Simulation summary

crystal; symmetry; system; functional; remark; result
NiIr8; #139; +2% biaxial strain in the (110) plane; DFT-LDA; -; "D(E) averaged from about 0.2 eV below to about 0.2 eV above EF 1.084 states/eV per atom; E_strain 20.15 meV per atom; direction-averaged in-plane stress σip (positive for tension) 11.51 GPa"
TiSi3NbC5; P3m1; +1% uniaxial strain along [0001]; SCAN; -; D(E) averaged from about 0.2 eV below to about 0.2 eV above EF 0.286 states/eV per atom
Hg2Pb3Se2Te3; #71; -; OFR2; -; D(E) averaged from about 0.2 eV below to about 0.2 eV above EF 0.156 states/eV per atom
SnTi3; #221; +3.38% shear strain between [110] and [001]; r²SCAN; -; "D(E) averaged from about 0.2 eV below to about 0.2 eV above EF 1.233 states/eV per atom; E_strain 6.282 meV per atom; shear stress τ 3.284 GPa"
NiY8; #189; -; WC; -; D(E) averaged from about 0.2 eV below to about 0.2 eV above EF 1.275 states/eV per atom
Ba5AuZn4; P4/mmm; -1.5% uniaxial strain along [100]; r²SCAN+rVV10+SOC; -; D(E) averaged from about 0.2 eV below to about 0.2 eV above EF 0.835 states/eV per atom
Nb2CSe2; #166; -1% biaxial strain in the (0001) plane; DFT-LDA; doubtful: the average over energy may be far from the value at the Fermi level itself, and can even change the other way; D(E) averaged from about 0.2 eV below to about 0.2 eV above EF 0.220 states/eV per atom
AlLiNb4C2; #187; on the lattice of Nb4ZnAlC2; BLYP; -; D(E) averaged from about 0.2 eV below to about 0.2 eV above EF 0.613 states/eV per atom